{"compound": "amorphous InGaZnO4 (cooled at 3 K/ps)", "system": "Zn atom (bonded to 4 O; 3.55 Å from the defect) at an O vacancy (charge +2; the missing O was bonded to 1 In, 1 Ga and 1 Zn; nearest metals Zn at 2.2 Å, Ga at 2.5 Å, In at 2.7 Å, Ga at 3.2 Å and In at 3.4 Å)", "method": "r2SCAN", "remark": "not checked against measurements; a learned potential made the glass; without the cell's charged background, about 0.2 eV higher per unit of positive charge; with the core hole its sign may differ", "initial-state Zn 1s binding-energy shift (relative to its element's mean in the defect-free film) [eV]": 0.40, "initial-state Zn 1s binding-energy shift (relative to the same atom without the defect) [eV]": 0.12}